| Crystal | Case | Method | Remark | Result |
|---|---|---|---|---|
| H–Ca pair (neutral atoms, isolated) | lowest state found, referenced to the free atoms | scalar-relativistic PBE0 | not checked against measurements | interaction energy (1.2 Å apart) 2.673 eV; interaction energy (1.3 Å apart) 1.163 eV; interaction energy (1.4 Å apart) 0.064 eV; interaction energy (1.5 Å apart) -0.719 eV |
| amorphous In-Ga-Zn-O (In:Ga:Zn = 1:2:1) | H atom (neighbours Ga at 1.57 Å (which has 4 O); nearest O at 2.29 and 2.64 Å) at an O vacancy holding one H (charge 0; as H on metal; the missing O was bonded to 1 In and 2 Ga; nearest metals In at 1.7 Å, Ga at 1.8 Å, In at 2.7 Å, Ga at 2.8 Å and Ga at 3.3 Å) | HSE06 on r²SCAN geometries | not checked against measurements; a learned potential made the glass; it may ionize in a larger cell; this form is never the stable one in HSE06 | isotropic ¹H hyperfine coupling 14.7 MHz; principal ¹H hyperfine value (smallest in size) 13.6 MHz; principal ¹H hyperfine value (middle in size) 13.8 MHz; principal ¹H hyperfine value (largest in size) 16.5 MHz |
| Si–Si bond scission by OH⁻ in water for the silicon model cluster Si(OH)2F–SiH3 | 3 added explicit waters, c(etchant) = 1 mol/L, along the associative path | PBE0-D3(BJ)/SMD//B3LYP-D4 | this method missed its lab check | Gibbs energy of the product complex relative to the separated reactants (25 °C) -116.7 kJ/mol |
| amorphous InGaZnO4 (cooled at 270 K/ps) | Ga atom (bonded to 4 O; 2.34 Å from the defect) at interstitial H (charge +1; as a hydroxyl; nearest metals Ga at 2.3 Å, Ga at 2.5 Å, In at 3.2 Å, Ga at 3.4 Å and In at 3.5 Å) | DFT-r2SCAN | such values missed their lab check; a learned potential made the glass; includes a lasting rearrangement of the glass | quadrupole coupling C_Q of ⁷¹Ga 16.1 MHz; field-gradient asymmetry η 0.51 |
| B1-SrO/B1-BaO (111) superlattice | (m, n) = (2, 1) cation planes, relaxed to stress σ = 0, SG P-3m1, pc axes a ≤ b ≤ c, single domain, T = 0 K, const. strain | r²SCAN+rVV10 with PBEsol's Born charges and ε∞ | not checked against measurements | mean static permittivity 24.0; static permittivity normal to the layers 23.0; static permittivity along a 24.0; static permittivity along b 24.0; static permittivity along c 24.0 |
| the gas-phase reaction BH2(NMe2) → BH2 + NMe2 | - | r²SCAN-D4//PBE0-D3(BJ) | not checked against measurements | bond dissociation enthalpy at 298 K 523.4 kJ/mol |
| tetragonal (P42/nmc) HfO2 with La on 6.25% of the cation sites and Ta on 6.25% of the cation sites | stress-free, one quasi-random Hf28La2Ta2O64 cell | DFT (LDA) | the same calculation in r2SCAN+rVV10 missed its lab check; the tetragonal cell is distorted, and is tetragonal only on average | energy relative to the polar Pca21 phase 34.4 meV per formula unit |
| otherwise H-passivated Si(001)-(2×1) surface | band of the antisymmetric deformation of SiH3 bonded to Ge (2 modes per cell) at the reacting site after the step SiH4(g) → SiH3* + H* (at the two atoms of one dimer (bare Si and bare Ge)), 2.4 nm² surface cell | rev-vdW-DF2 | not checked against measurements; the product may have lower forms | infrared intensity (per cell, field normal to the surface) 3.3 km/mol |
| amorphous ternary oxide containing indium and zinc in a mole ratio of 1 to 2 | O atom (bonded to 3 In and 1 Zn at 2.08 to 2.40 Å), pristine structure from quench run 2 | DFT-r2SCAN | such values missed their lab check; a learned potential made the glass | quadrupole coupling C_Q of ¹⁷O 2.65 MHz; field-gradient asymmetry η 0.45 |
| gas-phase protolytic ligand exchange between RhCl(CO)2 and (CH3)2NNH2 forming Rh(CH3N(CH3)NH)(CO)2 and HCl | - | transition-state theory with Eckart tunneling on CCSD(T)//ωB97X-D3(BJ) | the same calculation in ωB97M-V missed its lab check on rates; overstated, as the saddle lies below the reactants; the pair may be trapped as a complex; its basis overbinds saddles with such heavy atoms, so the barrier is probably too low | log10 of the rate constant in cm³ molecule⁻¹ s⁻¹ (100 °C, high-pressure limit) -9.6; log10 of the rate constant in cm³ molecule⁻¹ s⁻¹ (200 °C, high-pressure limit) -10.5; log10 of the rate constant in cm³ molecule⁻¹ s⁻¹ (300 °C, high-pressure limit) -11.5; log10 of the rate constant in cm³ molecule⁻¹ s⁻¹ (400 °C, high-pressure limit) -12.1 |
| gas-phase DEA reaction SFCl + e⁻ → SCl + F⁻ | - | ωB97M-V//ωB97X-D3(BJ) | not checked against measurements | thermochemical threshold energy at 0 K 0.25 eV |
| amorphous In-Ga-Zn-O (In:Ga:Zn = 1:1:2) | O atom (bonded to 1 In, 1 Ga and 1 Zn at 1.91 to 2.17 Å), pristine structure from quench run 4 | HSE06 on r²SCAN geometries | such values missed their lab check; a learned potential made the glass; the sign means little, as η is near 1 | quadrupole coupling C_Q of ¹⁷O -2.21 MHz |
| O vacancy with added H and F near the a-Al2O3/a-InGaZnO4 interface | depth in a-Al2O3 = 0.6 Å, relative to interface 1 | DFT-HSE06 | one site in one model; shallow levels aren't counted | stable charge across the gap of amorphous InGaZnO4 2 e |
| vacancy-compensated Sc-doped Pca2₁ Hf0.5Zr0.5O2, Sc on 6.25% of cation sites and vacancies on 1.56% of O sites | coherent with the (111) plane of the polar phase at 0% biaxial strain, in its own most stable orientation, one SQS supercell (Hf15Zr15Sc2O63) | r²SCAN+rVV10 | - | volume per cation site 33.52 Å³; mean in-plane stress (positive if tensile) 0.2 GPa |
| Ru(0001) with adsorbed CH2CCH2 | - | detailed balance with unit sticking on optB88-vdW//rev-vdW-DF2 | the same calculation in rev-vdW-DF2 missed its lab check on binding energies | log10 of the desorption rate constant in s⁻¹ (200 °C) -8.0; log10 of the desorption rate constant in s⁻¹ (300 °C) -3.6; log10 of the desorption rate constant in s⁻¹ (400 °C) -0.5 |
| surface reaction C2H6(ad) → 2 CH3(ad) on the Si-terminated (011) face of IrSi (lattice constants b < a < c) | - | harmonic transition-state theory on rev-vdW-DF2 | this method missed its lab check on barriers | log10 of the forward rate constant in s⁻¹ (200 °C) -9.4; log10 of the forward rate constant in s⁻¹ (300 °C) -5.5; log10 of the forward rate constant in s⁻¹ (400 °C) -2.7; log10 of the backward rate constant in s⁻¹ (300 °C, per site at unit coverages) -13.2; log10 of the reaction probability per collision from the gas (300 °C) -17.3 |